DFT results

As measured, TiO2 (anatase, I41/amd) has an ionisation energy of 7.3 eV (valence band maximum relative to vacuum). The (1 1 0) face of anatase (titanium dioxide) (4.0 Å thick film) was studied in GGA-PBE, where its E_vac − E_VBM equals 5.98 eV.
The (10-10) face of tantalum nitride (P6_3/mmc, No. 194) (7.5 Å thick film) was studied in GGA-PBEsol, where its surface formation energy equals 2.48 J m-2.
Within HSE03, sodium octafluoroprotactinate(V) (I4/mmm, No. 139) is found to have a calculated largest spacing between adjacent energy levels near the Fermi level of 6.419 eV and a calculated HOMO-LUMO energy gap ΔE_HL of 6.419 eV.
Within PET-OMat-S (machine-learned potential), the (1 0 0) face of ordered Si1.5Ge0.5C (C2, No. 5) (15.2 Å thick film) is found to have a surface formation energy of 0.96 J m-2.
Within GGA-PBEsol, the (0 1 0) face of AsIn6P3Sb2 (Cm, No. 8) (13.0 Å thick film) is found to have a mean distance to the closest neighbouring atom of 2.590 angstrom, a film thickness measured between the outermost atomic centers of 11.93 angstrom and a minimum distance between any two atoms of 2.517 angstrom.
Within GGA-PBE, Al4N6ScY (Pm, No. 6) (remark: doubtful: it includes the strain energy of another functional's geometry) is found to have a ΔE_mix vs. P2/m YSc5N6 and P2/m YAl5N6 of 81.39 meV per atom.
In substituting for Ti in tetragonal PbTiO3 (P4mm) (1 in 6) was studied in GGA-PBEsol, where its length of lattice vector a equals 3.829 angstrom, its length of lattice vector c equals 4.579 angstrom, its doped-site bond distance d_avg, averaged over the 5 nearest neighbours equals 2.104 angstrom and its relative change in volume per atom equals 6.718 %.
Within GGA-PBE, V_Si⁰ in PtSiSr (P2_13, No. 198) (supercell of 24 atoms) is found to have an average nearest-neighbor outward relaxation at the defect site of 0.007 angstrom and a largest host-atom relaxation distance of 0.191 angstrom.
Within PET-MAD-S 1.6 (machine-learned potential), InN6Sc5 (Cmmm, No. 65) is found to have a Voigt–Reuss–Hill shear modulus of 148.5 GPa, an E_Hill of 353.8 GPa, a Hill-averaged Poisson ratio of 0.191, a polycrystalline longitudinal sound velocity of 8.740 km/s, a polycrystalline transverse sound velocity of 5.401 km/s and a θ_D from the mean sound velocity of 785.4 K.
Within optB86b-vdW, ordered Sc0.75Ga0.5Al0.75BN3 (P3, No. 143) is found to have a calculated VBM–CBM gap of 1.96 eV.
ordered InAs0.25Sb0.75 (P-43m, No. 215) was studied in GGA-PBEsol, where its length of lattice vector a equals 6.414 angstrom, its mass per unit volume equals 5.660 g/cm3, its mean distance to the closest neighbouring atom equals 2.730 angstrom and its average bond length from In to its 4 closest atoms equals 2.779 angstrom.
Within PBE+D3, the (11-20) face of CuPt-ordered GaP0.5As0.5 (R3m, No. 160) (4.0 Å thick film) is found to have an electron affinity of 3.71 eV.
As_Se (site 1 of 2) in ordered GeS0.25Se0.5Te0.25 (Pm, No. 6) (1 out of 8) was studied in rVV10, where its length of lattice vector a equals 4.554 angstrom, its unit-cell edge length b equals 3.934 angstrom, its length of lattice vector c equals 11.42 angstrom, its doped-site bond distance d_avg, averaged over the 3 nearest neighbours equals 2.605 angstrom and its relative change in volume per atom equals -0.350 %.
The (010) surface of Fe2PtNi (C2/m) (8.0 Å film) was studied in GGA-PBE, where its surface formation energy equals 2.03 J m-2.
Within GGA-PBE, TiCo (Pm-3m) (remark: doubtful) is found to have a magnetic moment of 0.35 μB per atom.
The (11-20) face of C2SiW (P6_3mc, No. 186) (6.2 Å thick film) was studied in GGA-PBEsol, where its E_vac − E_VBM equals 4.96 eV.